Computed values

BaCu$_{2}$O$_{4}$ (C2/m) (temperature: 300) was studied in r2SCAN+U, where its c-axis lattice thermal conductivity at 300 K from the Boltzmann transport equation with r2SCAN+U equals 2.97 W/(m·K).

The (12-32) surface of alpha-GeTe (R3m) was studied in r2SCAN+rVV10, where its surface energy per unit area equals 0.46 J m-2.

CdGa$_{2}$SnAs$_{4}$ (I$\bar{4}$2m) was studied in r2SCAN+rVV10, where its V/N equals 25.1 Å³ per atom.

TaMo$_{2}$O$_{6}$ (P4$_{2}$nm) was studied in r2SCAN+U, where its site magnetic moment (max.) equals 1.69 μB and its net magnetization equals 0.00 T.

orthorhombic CsGaSb4 (Pnma, #62) was studied in r2SCAN+rVV10, where its shear elastic modulus equals 17 GPa and its elastic modulus equals 42 GPa.

ordered MgTe$_{0.75}$S$_{0.25}$ (P3m1) was studied in r2SCAN, of the electrons alone, at long wavelengths, where its Δn equals 0.023 and its index of refraction equals 2.180.

PF$_{3}$ (R$\bar{3}$) (element: P) was studied in the Bethe-Salpeter equation for an X-ray absorption spectrum (on r2SCAN's bands), where its Bethe–Salpeter P 1s photoabsorption cross section at the lowest-energy peak equals 1.24 Mb.

Cs4Re2O9 (P4/n) was studied in r2SCAN0, where its V/N equals 28.1 Å³ per atom.

CrTiTaO$_{6}$ (P312) was studied in r²SCAN, where its bulk elastic modulus equals 255 GPa.

Within r2SCAN+rVV10, PtInSb (F$\bar{4}$3m) is found to have a net magnetic moment μ of 0.00 μ_B/atom.

Within r2SCAN+rVV10, a WTe(21$\bar{3}$0) slab (P6$_{3}$/m) is found to have a work function φ of 5.02 eV.

AgVO$_{3}$ (R3c) was studied in r²SCAN, where its high-frequency dielectric constant ε$_{∞}$ (r2SCAN) equals 7.19.